Simulation summary

Compound	Space group	Case	Theory	Remark	Result	measured
antiperovskite Mn<sub>4</sub>N	-	+1% axial strain in the [001] direction	HSE06	-	density of states within about 0.2 eV of the Fermi level 0.536 states/eV per atom; spin polarisation near the Fermi level -82.61 %; largest spin moment on one atom 4.202 μB; energy relative to the unstrained cell 0.270 meV/atom; uniaxial stress, positive in tension 0.553 GPa	unstrained Mn4N (Pm-3m): ordered moment = 3.8 μB (for Mn, 1a site)
hexagonal Hf<sub>2</sub>SiN	P6<sub>3</sub>/mmc	-	LDA	-	density of states within about 0.2 eV of the Fermi level 0.329 states/eV per atom	-
orthorhombic NbWSnP	Imm2	-	HSE06	-	density of states within about 0.2 eV of the Fermi level 0.211 states/eV per atom; mean Fermi velocity 5.656 10⁵ m/s	-
cubic Nb<sub>3</sub>W<sub>5</sub>	Im-3m	-	OFR2	-	density of states within about 0.2 eV of the Fermi level 0.450 states/eV per atom	-
rhombohedral LaGe<sub>2</sub>	R-3m	-	HSEsol	-	density of states within about 0.2 eV of the Fermi level 0.486 states/eV per atom; mean Fermi velocity 5.548 10⁵ m/s	-
tetragonal Si<sub>3</sub>C	P-4m2	+1.6% equibiaxial strain in (001)	M06-SX	-	density of states within about 0.2 eV of the Fermi level 0.029 states/eV per atom	-
cubic Hf<sub>4</sub>N	Pm-3m	-	HSE06	-	density of states within about 0.2 eV of the Fermi level 0.776 states/eV per atom	-
Ta6Te3S	Amm2	-	MGGAC	doubtful	density of states within about 0.2 eV of the Fermi level 0.570 states/eV per atom	-
tetragonal In<sub>4</sub>BiSb<sub>3</sub>	I4mm	-	PBEsol	doubtful: it relaxed to a cell whose proportions differ from the given one's by over 8%	density of states within about 0.2 eV of the Fermi level 0.286 states/eV per atom	-
tetragonal MoAg<sub>2</sub>Cu	I4/mmm	at the lattice parameters of MoRh<sub>2</sub>Cu	HSE06	-	density of states within about 0.2 eV of the Fermi level 0.563 states/eV per atom; mean Fermi velocity 3.915 10⁵ m/s	-
cubic MgRh<sub>2</sub>Zn	Fm-3m	at the lattice parameters of MgRh<sub>2</sub>Si	vdW-DF-C09	-	density of states within about 0.2 eV of the Fermi level 0.699 states/eV per atom; mean Fermi velocity 5.194 10⁵ m/s	-
tetragonal Hf<sub>2</sub>Ti<sub>2</sub>C<sub>3</sub>	I4/mmm	at the lattice parameters of Hf<sub>2</sub>Mo<sub>2</sub>C<sub>3</sub>	PBEsol	-	density of states within about 0.2 eV of the Fermi level 0.424 states/eV per atom	-